Calculated properties

Compound	Symmetry	Case	Functional	Remark	Defect formation energy [eV]
Au6CuInSn8	P-3m1	neutral Au interstitial, 48-atom cell, from the pure elements	r²SCAN	-	-0.59
ordered ZnSe$_{0.6}$Te$_{0.4}$	R3m	neutral Zn vacancy defect (VZn) (site 5 of 5), 40-atom cell, from the pure elements	GGA-PBEsol	doubtful	2.42